1. PdAl in P213: DFT-r2SCAN average DOS within approximately ±0.4 eV of the Fermi level 0.261 states/eV per atom
2. PtNiF2 in R-3m, neutral F_i, periodic cell with 36 atoms: DFT (LDA) average DOS within approximately ±0.4 eV of the Fermi level 0.835 states/eV per atom, spin polarization near EF -16.41 %, total spin moment ms of the cell 18.07 Bohr magnetons, highest spin moment of any atom 1.578 Bohr magnetons
3. InSnSb2 in R-3m, Ga substituting for In, 1 in 7: DFT-r2SCAN average DOS within approximately ±0.4 eV of the Fermi level 0.480 states/eV per atom
4. FeAl6 in Cmcm, Sn substituting for Fe, 1 in 4: optPBE-vdW average DOS within approximately ±0.4 eV of the Fermi level 0.437 states/eV per atom
5. beta-TiCu4: DFT-PBEsol average DOS within approximately ±0.4 eV of the Fermi level 0.416 states/eV per atom
6. Hf3Rh2In3 in P31m, Sn_In, substituted fraction x = 1/18: DFT-PBEsol average DOS within approximately ±0.4 eV of the Fermi level 0.451 states/eV per atom
7. VRu5 in P1: SOGGA average DOS within approximately ±0.4 eV of the Fermi level 0.897 states/eV per atom
8. Mg4AuCu in I422, neutral V_Au, periodic cell with 48 atoms: DFT-PBEsol average DOS within approximately ±0.4 eV of the Fermi level 0.374 states/eV per atom
9. CoPd3Si4 in Pm, Ga_Si (site 4 of 4), substituted fraction x = 1/16: DFT-HSE06 average DOS within approximately ±0.4 eV of the Fermi level 0.171 states/eV per atom
10. Hf2Ti3C4 in C2/m, Si_C (next to 1 Hf and 5 Ti), substituted fraction x = 1/12: DFT-HSE06 average DOS within approximately ±0.4 eV of the Fermi level 0.221 states/eV per atom
11. MgSc4In3 in Pmma, Ta_Sc (site 2 of 2), substituted fraction x = 1/16: DFT-HSE06 average DOS within approximately ±0.4 eV of the Fermi level 0.535 states/eV per atom
12. Nb3NiS6 in P6322: r²SCAN+rVV10 average DOS within approximately ±0.4 eV of the Fermi level 0.404 states/eV per atom, spin polarization near EF 12.55 %, highest spin moment of any atom 1.166 Bohr magnetons
13. ScCuIn in P31m: HSE03 average DOS within approximately ±0.4 eV of the Fermi level 0.380 states/eV per atom
14. Sc3In5 in Cmmm: DFT-r2SCAN average DOS within approximately ±0.4 eV of the Fermi level 0.572 states/eV per atom
15. Hf3VS8 in P2/m, neutral v_S (site 3 of 4), periodic cell with 24 atoms: r²SCAN+D3(BJ) average DOS within approximately ±0.4 eV of the Fermi level 0.355 states/eV per atom, spin polarization near EF 49.22 %, highest spin moment of any atom 1.383 Bohr magnetons
16. MgGa2 in Fd-3m, neutral V_Ga, periodic cell with 48 atoms: BLYP average DOS within approximately ±0.4 eV of the Fermi level 0.435 states/eV per atom